DFT results

Compound  Space group  Case  Method  Remark  Result
4H-silicon carbide  P6₃mc  complex of an oxygen interstitial and a substitutional phosphorus impurity at the carbon site, 4H polytype, charge 0, spin 1/2, on the quasi-cubic site of C, about C1 symmetry, nucleus: C with 4 Si at 1.86 to 1.90 Å, 5.4 Å from the atom with the most spin  r2SCAN on HSE06 geometries  this charge is never the stable one; probably depends on the cell's size; sensitive to the k-mesh; rough, as it's sensitive to the k-mesh; in a test radical the isotropic part was over 25% off the all-electron value  ¹³C isotropic hyperfine parameter a_iso 37.2 MHz; anisotropic ¹³C HFC A_aniso (A∥ = A_iso + 2A_aniso) 0.80 MHz
C  Fd-3m  Mg on C's site next to interstitial C, charge -1, spin 1/2, about Cs symmetry, nucleus: C with 3 C at 1.34 to 1.41 Å, part of the defect and with the most spin  PBEsol on HSE06 geometries  -  ¹³C isotropic hyperfine parameter a_iso 51.4 MHz; anisotropic ¹³C HFC A_aniso (A∥ = A_iso + 2A_aniso) 73.2 MHz; Voronoi spin population of the atom 0.603 electrons